Computed values

When BaSrCuO$_{3}$ [Pmmn] (2/2 superlattice) is calculated with DFT-r2SCAN, the mean bond length at the Sr site for 7-fold coordination is 2.607 angstrom.